Calculated properties

| Compound | System | Theory | Remark | Reaction energy without zero-point or thermal corrections [eV] | ΔG at 200 °C with each gas at 1 bar [eV] | ΔG at 300 °C with each gas at 1 bar [eV] | ΔG at 400 °C with each gas at 1 bar [eV] |
|---|---|---|---|---|---|---|---|
| reaction Mo(C6H6)2(g) + 3 NH3(g) → Mo(s) + 9/2 C2H4(g) + 3 HCN(g) | - | optB88-vdW//rev-vdW-DF2 | this method missed its lab check, putting depositions too far uphill | 5.56 | 1.93 | 1.26 | 0.60 |
| reaction Ru(cymene)(chd)(g) + 21 H2(g) → Ru(s) + 16 CH4(g) | chd: 1,3-cyclohexadiene, cymene: p-cymene | optB88-vdW//rev-vdW-DF2 | this method missed its lab check, putting depositions too far uphill | -15.83 | -10.56 | -10.07 | -9.52 |
| reaction Rh(EtCp)(CO)2(g) + 41/2 O3(g) → Rh(s) + 9 CO2(g) + 41/2 O2(g) + 9/2 H2O(g) | - | optB88-vdW//rev-vdW-DF2 | this method missed its lab check, putting depositions too far uphill | -71.05 | -79.09 | -80.84 | -82.55 |
| the reaction IrH(PF3)4(g) + 9/4 O2(g) → Ir(s) + 4 POF3(g) + 1/2 H2O(g) | - | r2SCAN+rVV10//rev-vdW-DF2 | this method missed its lab check, putting depositions too far uphill | -10.71 | -11.32 | -11.46 | -11.59 |